{"compound": "Pt₅Te₇", "space_group": "P3m1, No. 156", "method": "r2SCAN+D4", "mean atomic volume [A^3/atom]": 26}
{"compound": "ZrLaRbO₄", "space_group": "P4̄2₁m, No. 113", "method": "r2SCAN", "magnetic moment [Bohr magnetons per atom]": 0.0}